Calculated properties

Within RPBE on r2SCAN geometries, Na on Si's site in IrSi (Pnma) (remark: not checked against measurements; may not be converged with the cell's size) is found to have a heat of solution of sodium (references: bulk Na and bulk Si) of 3.61 eV.
A substitutional Cr impurity at the Si site in cubic Ni3Si (trinickel silicide) (No. 221) was studied in PBEsol on r2SCAN geometries (remark: not checked against measurements), where its heat of solution of chromium (references: bulk Cr and bulk Si) equals 2.44 eV.
Rh on Al's site in AuAl2 (Fm-3m) (rich limits set by the pure elements or spontaneous vacancies, ignoring other compounds) was studied in PBEsol on r2SCAN geometries (remark: not checked against measurements), where its Rh impurity formation energy in the Au-rich limit, referenced to bulk Rh equals 0.45 eV and its Rh impurity formation energy in the Al-rich limit, referenced to bulk Rh equals 1.13 eV.
A substitutional Zn impurity at the Ti site in cubic RuTi intermetallic (No. 221) (Δμ_i ≤ 0 and vacancy E_f ≥ 0 as the only bounds on the rich limits, no limits from other compounds) was studied in RPBE on r2SCAN geometries (remark: not checked against measurements; may not be converged with the cell's size), where its Zn impurity formation energy in the Ru-rich limit, referenced to bulk Zn equals -0.61 eV and its Zn impurity formation energy in the Ti-rich limit, referenced to bulk Zn equals 0.87 eV.
A substitutional Pt impurity at the Ti site in tetragonal CNTi2 (No. 141) (atomically ordered alloy) was studied in RPBE on r2SCAN geometries (remark: not checked against measurements), where its heat of solution of platinum (references: bulk Pt and bulk Ti) equals 6.27 eV.
A substitutional Os impurity at the W site in cubic WN (tungsten mononitride) (No. 221) (Δμ_i ≤ 0 and vacancy E_f ≥ 0 as the only bounds on the rich limits, no limits from other compounds) was studied in r2SCAN (remark: not checked against measurements), where its Os impurity formation energy in the W-rich limit, referenced to bulk Os equals 1.70 eV and its Os impurity formation energy in the N-rich limit, referenced to bulk Os equals 0.74 eV.
One He atom in amorphous SiOₓ with x = 1.5 (modelled as Si44O66) (at one cell's lowest site, centred 3.02 Å from the nearest atom of the undisturbed glass, closest contact He to O 3.03 Å) was studied in PBE0-D3(BJ) on r2SCAN+rVV10 geometries (remark: not checked against measurements; the glass is a bond-switching model), where its binding energy of the dissolved species in the host (free gas as zero, negative if bound) equals -0.05 eV.
Within RPBE on r2SCAN geometries, a substitutional Mo impurity at the Pd site in hexagonal Pd2Si (palladium silicide) (No. 189) (energetically preferred site among the inequivalent ones) (remark: not checked against measurements) is found to have a heat of solution of molybdenum (references: bulk Mo and bulk Pd) of 1.67 eV.
Within optB86b-vdW on r2SCAN geometries, a substitutional Ir impurity at the C site in hexagonal titanium aluminum carbide Ti2AlC (No. 194) (remark: not checked against measurements) is found to have an Ir impurity formation energy, referenced to bulk Ir and diamond of 4.98 eV.
interstitially incorporated Be in amorphous Ta50N32O18 (relaxed from the largest voids, site-averaged) was studied in r2SCAN (remark: not checked against measurements; a learned potential made the glass), where its heat of solution relative to bulk Be equals -0.86 eV.
Interstitial B in HfC (Fm-3m) (most stable site, B next to 3 C and 1 Hf, B taken from B2H6 with release of H2) was studied in r2SCAN+rVV10 on rescaled r2SCAN geometries (remark: not checked against measurements), where its E_sol (no ZPE) equals 3.01 eV and its solution energy including r2SCAN zero-point energy equals 2.69 eV.
A substitutional Rh impurity at the P site in hexagonal MoP (molybdenum phosphide) (No. 187) was studied in PBEsol on r2SCAN geometries (remark: not checked against measurements), where its heat of solution of rhodium (references: bulk Rh and bulk P) equals 3.71 eV.
A Zn interstitial defect in tetragonal IrO2 (iridium dioxide) (No. 136) was studied in RPBE on r2SCAN geometries (remark: not checked against measurements), where its heat of solution of Zn from bulk zinc equals 2.23 eV.
Bi on a lattice site in cubic Ag (elemental silver) (No. 225) was studied in PBEsol on r2SCAN geometries (remark: not checked against measurements), where its heat of solution of Bi from bulk bismuth equals 0.03 eV.
A substitutional Fe impurity at the N site in tetragonal niobium nitride Nb4N3 (No. 139) (lowest-energy inequivalent site, rich limits bounded by the elemental phases or spontaneous vacancy formation, competing compounds not considered) was studied in r2SCAN (remark: not checked against measurements), where its Fe impurity formation energy in the Nb-rich limit, referenced to bulk Fe equals 3.52 eV and its Fe impurity formation energy in the N-rich limit, referenced to bulk Fe equals 5.69 eV.
Within DD-PBE0 on r2SCAN geometries, an extra La atom in amorphous HfO2 (charge +3, Fermi level at mid-gap, mean over cells' lowest sites) (remark: not checked against measurements; a learned potential made the glass) is found to have a formation energy with μ_La set to the energy of an isolated La atom of -8.58 eV.
interstitially incorporated Nb in amorphous W39Si23N38 (relaxed from the largest voids, site-averaged) was studied in PBEsol on r2SCAN geometries (remark: not checked against measurements; a learned potential made the glass; the glass settled further at some sites; an estimate, as the glass settled further at some sites), where its heat of solution relative to bulk Nb equals -1.17 eV.
Within RPBE on r2SCAN geometries, a substitutional Cr impurity at the Nb site in trigonal Nb2N (diniobium nitride) (No. 162) (Δμ_i ≤ 0 and vacancy E_f ≥ 0 as the only bounds on the rich limits, no limits from other compounds) (remark: not checked against measurements) is found to have a Cr impurity formation energy in the Nb-rich limit, referenced to bulk Cr of 1.39 eV and a Cr impurity formation energy in the N-rich limit, referenced to bulk Cr of 0.17 eV.
A substitutional Ga impurity at the N site in hexagonal TaN (tantalum mononitride) (No. 187) was studied in r2SCAN (remark: not checked against measurements; may not be converged with the cell's size), where its heat of solution of gallium (references: bulk Ga, N2) equals 8.61 eV.
Within r2SCAN, an extra Nb atom in hydrogenated amorphous silicon nitride (SiN:H) with 20% H (charge +1, Fermi level at mid-gap, mean over cells' lowest sites) (remark: not checked against measurements; the glass is a bond-switching model) is found to have a heat of solution relative to bulk Nb of 1.26 eV and a formation energy with μ_Nb set to the energy of an isolated Nb atom of -5.16 eV.
One Ar atom in InGaZnO4 glass (lowest-energy solute site in one amorphous cell, centred 1.24 Å from the nearest atom of the solute-free host, minimum solute–host separation r(Ar–O) = 2.67 Å) was studied in rev-vdW-DF2 on r2SCAN+rVV10 geometries (remark: not checked against measurements; a learned potential made the glass; bonds of the glass change), where its binding energy of the dissolved species in the host (free gas as zero, negative if bound) equals 1.48 eV.
Within optB86b-vdW on r2SCAN geometries, a substitutional Pd impurity at the Si site in orthorhombic ZrSi2 (zirconium disilicide) (No. 63) (lowest-energy inequivalent site, rich limits bounded by the elemental phases or spontaneous vacancy formation, competing compounds not considered) (remark: not checked against measurements) is found to have a Pd impurity formation energy in the Zr-rich limit, referenced to bulk Pd of -1.58 eV and a Pd impurity formation energy in the Si-rich limit, referenced to bulk Pd of -0.57 eV.
an extra Ag atom in hydrogenated amorphous silicon carbide (SiC:H) with 42% H (charge 0, mean over cells' lowest sites) was studied in r2SCAN (remark: not checked against measurements; the glass is a bond-switching model), where its heat of solution relative to bulk Ag equals 2.19 eV and its formation energy with μ_Ag set to the energy of an isolated Ag atom equals -0.69 eV.
A substitutional Mg impurity at the Si site in orthorhombic RhSi (rhodium silicide) (No. 62) was studied in optB86b-vdW on r2SCAN geometries (remark: not checked against measurements), where its heat of solution of magnesium (references: bulk Mg and bulk Si) equals 1.35 eV.